Computed values

[PBEsol] SnMg₂GeAs₄ [I4̄, no. 82]: lowest Γ-point phonon frequency excluding acoustic modes (imaginary reported as negative) = 59.38 1/cm
[rVV10] boron nitride [Fmm2, no. 42], +5.4% [001]/[010] shear strain: lowest Γ-point phonon frequency excluding acoustic modes (imaginary reported as negative) = 750.3 1/cm
[PET-OMAD-S (machine-learned potential)] Pd₃Ir₃Ge₂Si [P6̄, no. 174]: lowest Γ-point phonon frequency excluding acoustic modes (imaginary reported as negative) = 52.15 1/cm
[r2SCAN] Al₄Ga₂N₅P [P3m1, no. 156], under biaxial strain of +1.5% in the (112̄0) plane: lowest Γ-point phonon frequency excluding acoustic modes (imaginary reported as negative) = 75.06 1/cm